Simulation summary

[LAK] Cd3MgSSe2Te (Pm) (remark: doubtful: it includes the strain energy of another functional's geometry): ΔE_mix vs. Pm MgCd3Se2Te2 and Pm MgCd3Se2S2 = 7.707 meV per atom